Crystal & Case & Functional & Remark & Result \\
\hline
clean Ge(111)-2×2 adatom surface & reaction Ga(CH3)3(g) → Ga(CH3)2* + CH3* (dissociative adsorption; Ga(CH3)2 goes to the Ge rest atom and CH3 to the Ge adatom) at an adatom and the nearest rest atom (bare Ge and bare Ge), in-plane supercell area 1.66 nm² & r2SCAN+rVV10 & this method missed its lab check on barriers & barrier height referenced to the adsorbed state 0.34 eV; TS energy vs. separated reactants -0.51 eV; reverse barrier 0.95 eV; max(E_j − E_i) over all states i and later states j of the reaction path 0.34 eV \\
low-cristobalite SiO2(101) carrying 4.9 single silanol (≡Si–OH) sites per nm² & etch step (*NH)SiF3 + HF(g) → *NH2 + SiF4(g) (HF breaking the last Si-N back bond), A_cell = 1.63 nm² & r2SCAN+rVV10 & this method missed its lab check on barriers; the reference surface relaxed to a lower form; the saddle covers only part of the step & E_act (adsorbed reactants → TS) 0.88 eV; E_TS (relative to separated reactants) 0.22 eV; energy barrier for the reverse reaction, starting from an intermediate 1.08 eV \\